First-principles data

Li2LaAlO4 in I-42m by DFT (LDA) (remark: without LO-TO splitting) -> top zone-centre optical mode 703 1/cm